Calculated properties

Formula  System  Method  Remark  Thermochemical onset at 0 K [eV]
gas-phase ion-pair formation e⁻ + YH(tBu)2 → Y(tBu)2⁺ (rearranged) + H⁻ + e⁻  -  ωB97M-V//ωB97X-D3(BJ)  not checked against measurements  7.24
gas-phase dissociative electron attachment e⁻ + BMe3(PMe3) → BMe2(PMe3)⁻ + CH3  -  ωB97M-V//ωB97X-D3(BJ)  not checked against measurements  4.00
the gas-phase dissociative electron attachment e⁻ + Fe(CO)4(PF3) → Fe(CO)3(PF3)⁻ + CO  -  PBE0-D3(BJ)//ωB97X-D3(BJ)  not checked against measurements; the double hybrid and the other functionals disagree  -0.76
process TaCl₄(OSiH₃)(g) + e⁻ → TaCl₄(g) + SiH₃O⁺(g, rearranged) + 2e⁻  -  CCSD(T)//ωB97X-D3(BJ)  not checked against measurements  10.97
gas-phase dissociative electron attachment e⁻ + FeCpEt(CO)2 → FeEt(CO)2⁻ (rearranged) + Cp  -  ωB97M-V//ωB97X-D3(BJ)  not checked against measurements; the double hybrid and the other functionals disagree; spin-contaminated  2.13
gas-phase ion-pair formation e⁻ + TiCl(NMe2) → TiCl⁻ + NMe2⁺ (rearranged) + e⁻  -  r2SCAN-D4//ωB97X-D3(BJ)  not checked against measurements  8.61
gas-phase dissociative electron attachment e⁻ + NbCl5(NCMe) → NbCl4(NCMe)⁻ (rearranged) + Cl  NCMe: acetonitrile  ωB97M-V//ωB97X-D3(BJ)  not checked against measurements; a ground state's spin is unsure  0.28
gas-phase dissociative electron attachment e⁻ + ScCl2(NEt2) → ScCl(NEt2) + Cl⁻  -  ωB97M-V//ωB97X-D3(BJ)  not checked against measurements  1.72
gas-phase dissociative electron attachment e⁻ + TePhCl → TePh⁻ + Cl  -  ωB97M-V//ωB97X-D3(BJ)  not checked against measurements  0.53
gas-phase dissociative electron attachment e⁻ + Te(NH2)(NHtBu) → Te(NH2) + NHtBu⁻  -  PBE0-D3(BJ)//ωB97X-D3(BJ)  not checked against measurements  1.47
Mo(CO)₅⁻ formation by DEA to Mo(CO)₅(py) with loss of pyridine in the gas phase  py: pyridine  PBE0-D3(BJ)//ωB97X-D3(BJ)  not checked against measurements  -0.59
gas-phase dissociative ionization e⁻ + YH(OiPr)2 → YH(OiPr) + OiPr⁺ (rearranged) + 2 e⁻  -  B2GP-PLYP-D3(BJ)//ωB97X-D3(BJ)  not checked against measurements  10.64
the gas-phase dissociative electron attachment e⁻ + PMe2(SiMe3) → PMe(SiMe3) + CH3⁻  -  B2GP-PLYP-D3(BJ)//ωB97X-D3(BJ)  not checked against measurements  3.01
dissociative electron capture by gaseous CrOCl₄ to give CrCl₄⁻ and atomic oxygen  -  CCSD(T)//ωB97X-D3(BJ)  not checked against measurements; a large triples correction  -1.60
gas-phase dissociative ionization e⁻ + AlCl2(SMe) → AlCl2 + SMe⁺ (rearranged) + 2 e⁻  -  B2GP-PLYP-D3(BJ)//ωB97X-D3(BJ)  not checked against measurements  11.65
formation of neutral F and a weakly bound [AlF₂(thf)]⁻ fragment cluster by DEA to AlF₃(thf) in the gas phase  thf: tetrahydrofuran  CCSD(T)//ωB97X-D3(BJ)  not checked against measurements  6.01